## Cd1 Hg2 S4 Zn1 in No. 160, Zn-site Al, 1/4 substitution
vdW-DF3-opt1 results
remark: doubtful: it includes the strain energy of another functional's geometry
substitutional energy: -0.25 eV

## ordered Sn0.25Si0.25Ge0.5 in No. 115, Ge-site P (next to 4 Si), 1/16 substitution
r2SCAN+SOC results
remark: doubtful
substitutional energy: 0.33 eV

## Bi1 Nb1 O4 in No. 15, Nb-site Mo, 1/4 substitution
PBEsol results
substitutional energy: 3.03 eV

## Au1 Si3 V12 in No. 47, vanadium-site Fe (site 4 of 5), 1/24 substitution
r2SCAN results
substitutional energy: 0.57 eV

## Ge3 Se4 Te1 Y8 in No. 166, Se-site Br (site 1 of 2), 1/8 substitution
PET-MAD-S 1.6 (machine-learned potential) results
substitutional energy: 1.67 eV

## ScInS2 in P63/mmc, Sb substituting for S, 1 in 16
r2SCAN+D3(BJ) results
remark: doubtful: the cells may differ in a second way, such as a distortion that only some of them made, so their differences needn't come from the stated change
substitutional energy: 3.00 eV

## Li1 Nb1 O2 in No. 194, Li-site Ca, 1/8 substitution
HSE06 results
remark: doubtful: it includes the strain energy of another functional's geometry
substitutional energy: 2.07 eV

## SnGe9Si2 in Cm, Ga substituting for Ge (site 4 of 9), 1 in 27
MS-PBEl results
remark: doubtful: it includes the strain energy of another functional's geometry
substitutional energy: 0.25 eV

## Ru2Si in Pnma, Ni substituting for Si, 1 in 8
LDA results
remark: doubtful: it includes the strain energy of another functional's geometry
substitutional energy: 2.13 eV

## Au2 Pd1 Sn3 in No. 167, Pd-site Ag, 1/4 substitution
r2SCAN results
substitutional energy: 1.14 eV

## Ag1 Mg1 Pd2 in No. 123, Pd-site Au, 1/16 substitution
HSE06 results
substitutional energy: 0.17 eV

## TiMoAuAl in Pmmm, Hf substituting for Ti, 1 in 8
LDA results
remark: doubtful: it includes the strain energy of another functional's geometry
substitutional energy: 0.21 eV